DFT results

Within SCAN, Al$_{3}$NiCoRu in P4mm is found to have a density of states within about 0.2 eV of the Fermi level of 0.360 states/eV per atom.